Calculated properties

With r²SCAN ΔSCF on r²SCAN+rVV10 geometries, we obtain for a surface Cu atom (bonded to 8 Cu, and to Si of the adsorbate; level with the adsorbate-free surface's top heavy atom; one of 2 alike) beside reacted Si2Cl6 (split into Cl5Si2 (on Cu) and Cl (on Cu)) on bare Cu(100) (coverage 0.99 per nm²) (remark: its lab check passed, but had no case like this; other products may be lower) a Cu 2p3/2 binding energy (referenced to the Fermi level, calibrated to one measured line) of 932.88 eV, a XPS chemical shift of Cu 2p3/2 from the substrate component of 0.07 eV, an initial-state contribution to the Cu 2p3/2 core-level shift relative to the substrate peak of -0.03 eV and a Cu 2p3/2 core-level shift from the substrate line (final-state part only) of 0.10 eV.